First-principles data

r2SCAN+rVV10 gives CsNa2CuBr4 (Cmcm, No. 63) an energy of formation of -1.49 eV/atom.
r2SCAN meta-GGA predicts that ordered TiGe0.5Si1.5 (C2221, No. 20) has an energy of formation of -0.47 eV/atom.
r2SCAN meta-GGA gives Ca2Pd7Al12 (P-6, No. 174) an energy of formation of -0.75 eV/atom.
r2SCAN meta-GGA gives Cm3Os2O10 (P-1, No. 2) an energy of formation of -2.38 eV/atom.
r2SCAN meta-GGA gives Y2Ni3Ru (R-3m, No. 166) an energy of formation of -0.34 eV/atom.
r2SCAN meta-GGA gives UPdCu4 (F-43m) an energy of formation of -0.16 eV/atom.
r2SCAN+rVV10 gives C7H7I2N (Pbcn, No. 60) an energy of formation of 0.02 eV/atom.
r2SCAN+rVV10 gives C7H16B9N (Cc, No. 9) an energy of formation of -0.07 eV/atom.
r2SCAN+U+rVV10 gives K2MoO3(C2O4)·H2O (P21/c, No. 14) an energy of formation of -1.67 eV/atom.
r2SCAN meta-GGA gives CaY2Pt3 (P4/mmm, No. 123) an energy of formation of -1.19 eV/atom.
r2SCAN+rVV10 gives PdTe2Se4I2 (P-1, No. 2) an energy of formation of -0.13 eV/atom.
r2SCAN meta-GGA predicts that Ca2In8Ga (P4/mmm, No. 123) has an energy of formation of -0.28 eV/atom.
r2SCAN meta-GGA gives YIr2Sn2 (P4/nmm, No. 129) an energy of formation of -0.58 eV/atom.
r2SCAN meta-GGA gives La3Ni4Zn2 (C2/m) an energy of formation of -0.34 eV/atom.
r2SCAN+rVV10 gives Cs4GeBr6 (R-3c, No. 167) an energy of formation of -1.67 eV/atom.
r2SCAN meta-GGA predicts that ordered VW0.5Mo0.5 (P4/mmm, No. 123) has an energy of formation of -0.10 eV/atom.
r2SCAN meta-GGA predicts that Ti8Al4C3O (P-3m1, No. 164) has an energy of formation of -0.98 eV/atom.
r2SCAN+rVV10 predicts that C5H13NO7 (P21, No. 4) has an energy of formation of -0.74 eV/atom.
r2SCAN meta-GGA gives Eu2Tl3In (P3m1, No. 156) an energy of formation of -0.49 eV/atom.
r2SCAN meta-GGA predicts that VRhSn (F-43m, No. 216) has an energy of formation of -0.34 eV/atom.
r2SCAN+U predicts that Tl2AgCo3F12 (R-3m, No. 166) has an energy of formation of -2.05 eV/atom.
r2SCAN meta-GGA gives SrZn2WN4 (I-42m, No. 121) an energy of formation of -0.64 eV/atom.
r2SCAN+rVV10 predicts that BaRh2Sb (R-3m, No. 166) has an energy of formation of -0.60 eV/atom.
r2SCAN meta-GGA predicts that Pu2Pt4GaSi3 (P-4m2, No. 115) has an energy of formation of -1.02 eV/atom.
r2SCAN meta-GGA predicts that Y2NiZn5 (Cmcm) has an energy of formation of -0.35 eV/atom.
r2SCAN+rVV10 predicts that Sr2LaSnSe5 (Cmc21, No. 36) has an energy of formation of -1.76 eV/atom.
r2SCAN meta-GGA predicts that Ba2Ag2SeSF2 (P4mm, No. 99) has an energy of formation of -2.27 eV/atom.
r2SCAN meta-GGA predicts that Y3Ru2Ga (P4/mmm, No. 123) has an energy of formation of -0.46 eV/atom.
r2SCAN+U gives Ag2CoF6 (P21/c, No. 14) an energy of formation of -1.62 eV/atom.
r2SCAN meta-GGA gives Sc5O6 (C2/m, No. 12) an energy of formation of -3.42 eV/atom.
r2SCAN meta-GGA predicts that Ca3Co2Ga7 (Cmmm, No. 65) has an energy of formation of -0.34 eV/atom.
r2SCAN+U+rVV10 predicts that TlNiRuCl6 (P312, No. 149) has an energy of formation of -0.90 eV/atom.